First-principles data

At the r²SCAN+rVV10 level, RbTlMoS4 (Cmcm) shows an energy above hull of 84 meV/atom, a cohesive energy of 3.87 eV/atom, a density of 3.97 g/cm³ and a formation energy with spin-orbit coupling of -0.775 eV/atom.
According to DFT-r2SCAN, orthorhombic NbVW (Cmme, #67) has a mean Bader basin volume (Nb) of 16.3 Å³, a mean Bader basin volume (V) of 12.4 Å³ and a mean Bader basin volume (W) of 18.3 Å³.
At the DFT-r2SCAN level, Ag2AuSnS4 (I-42m) shows an energy of formation of -0.2 eV/atom.
At the r²SCAN+rVV10 level, Ca3BiSb (Pmmn) shows an energy above hull of 23 meV/atom, a cohesive energy of 3.51 eV/atom, a density of 4.49 g/cm³ and a formation energy with spin-orbit coupling of -1.103 eV/atom.
At the DFT-r2SCAN level, Zr3Ni2Pd2Sb4 (Pm) shows an elastic constant (C44) of 48.5 GPa, an elastic constant (C55) of 36.9 GPa, an elastic constant (C66) of 47.1 GPa, an elastic constant (C15) of 0.0 GPa, an elastic constant (C25) of -10.5 GPa and an elastic constant (C35) of 0.7 GPa.
According to DFT-r2SCAN, tetragonal SrAg$_{2}$Sn$_{2}$ (P4/nmm, #129) has a width of hyperbolic range of 0.00 eV and a mean interband ε2 from 800 to 2500 nm of 27.
According to DFT-r2SCAN, Ca2B5 (C2/c) has a shear modulus of 59.2 GPa, a Young's modulus of 147 GPa, a Poisson ratio of 0.24, a density of 2.42 g/cm³, a hydrostatic bulk modulus of 92.4 GPa and a universal anisotropy index of 4.4.
At the DFT-r2SCAN level, cubic HfIrPdAl (F$\bar{4}$3m, #216) shows a volume of 16 Å³/atom.
According to DFT-r2SCAN, tetragonal La$_{2}$IrPt$_{3}$Al$_{4}$ (P$\bar{4}$m2, #115) has a permittivity at 633 nm (ε1) of -3.8 and a permittivity at 633 nm (ε2) of 15.
At the r²SCAN+rVV10 level, monoclinic BaAu$_{2}$GeSe$_{2}$S$_{2}$ (C2, #5) shows a quadrupole coupling size (Ge) of 4.86 MHz, a highest NQR line (Ge) of 0.772 MHz, a field gradient Vzz (Se) of -28.9 ×10²¹ V/m², a field gradient's asymmetry (Se) of 0.85, a field gradient Vzz (S) of -12.5 ×10²¹ V/m² and a field gradient's asymmetry (S) of 0.89.
At the r²SCAN+U level, monoclinic Ca$_{2}$MnPaO$_{6}$ (P2$_{1}$/c, #14) shows a mean electron mass of 4.80 m_e.
According to DFT-r2SCAN, monoclinic Cu$_{3}$V(PO$_{4}$)$_{4}$ (Pm, #6) has a volume of 11 Å³/atom.
At the DFT-r2SCAN level, triclinic La$_{5}$MgRe$_{3}$O$_{16}$ (P$\bar{1}$, #2) shows an elastic constant (C45) of 7.8 GPa, an elastic constant (C46) of 3.4 GPa and an elastic constant (C56) of 4.4 GPa.
At the r²SCAN+rVV10 level, Cs2GeI2Cl4 (I4/mmm) shows a volume of 33 Å³/atom.
According to r²SCAN+U, orthorhombic EuLuCuS$_{3}$ (Cmcm, #63) has a mean spins with what they induce (Eu) of 6.99 μB.
At the DFT-r2SCAN level, MnSc7Cl12 (R-3) shows an energy of formation of -2.0 eV/atom.